Simulation summary

SOGGA run on Ba2ScAsO6 in No. 225 finished: isotropic shear modulus μ (Hill approximation) = 105.9 GPa, Young's modulus E in the Hill approximation = 261.1 GPa, C11 = 288.1 GPa, C12 = 100.4 GPa, C44 = 114.8 GPa
PET-OMAD-S (machine-learned potential) run on Al3P2As in P3m1 finished: isotropic shear modulus μ (Hill approximation) = 40.02 GPa, Young's modulus E in the Hill approximation = 102.5 GPa, C11 = 140.2 GPa, C12 = 52.25 GPa, C13 = 42.17 GPa, C33 = 147.6 GPa